Calculated properties

* reaction Ni(acac)2(g) + 1/2 (CH3)3CNH2(g) → Ni(s) + 2 Hacac(g) + 3/4 C2H4(g) + 1/2 HCN(g), Hacac: acetylacetone (enol), acac: acetylacetonate: CCSD(T) with measured sublimation enthalpies Δ$_r$H(298 K) 1.60 eV